Simulation summary

rev-vdW-DF2 predicts that CHCCC/Mo(110) has a shortest interfacial C–Mo bond, adsorbate C to surface Mo of 2.05 Å, a d_max(C-C) within the adsorbate of 1.43 Å and a carbon–hydrogen bond length in the adsorbate of 1.10 Å.